Within DFT (r2SCAN), Ni4Zr3Ge2Si2 in Immm is found to have a maximum first-shell Si–neighbour separation r_max of 2.365 angstrom.
Within DFT (r2SCAN), GeSi13 in Cm (at p = 0.5 GPa) is found to have a maximum first-shell Si–neighbour separation r_max of 2.393 angstrom and a relative volume change of -0.515 %.
Within DFT (r2SCAN), wadsleyite (Mg2SiO4) in Imma (+2.4% biaxial strain in the (001) plane) is found to have a maximum first-shell Si–neighbour separation r_max of 1.720 angstrom and a strain perpendicular to the (001) plane of -1.682 %.
Co2USi2 in Fmmm (+2% isotropic strain within the (001) plane) was studied in DFT (PBEsol), where its maximum first-shell Si–neighbour separation r_max equals 2.349 angstrom and its strain perpendicular to the (001) plane equals -2.466 %.